r²SCAN run on InGaZnO4 in the amorphous state, O atom (bonded to 3 Ga; 2.80 Å from the defect) at an O vacancy (charge 0; the missing O was bonded to 2 In, 1 Ga and 1 Zn; nearest metals Ga at 1.4 Å, In at 2.0 Å, Zn at 2.5 Å, In at 2.7 Å and Zn at 3.2 Å) (remark: such values missed their lab check; a learned potential made the glass) finished: ¹⁷O QCC (C_Q) = 5.08 MHz, quadrupolar asymmetry = 0.46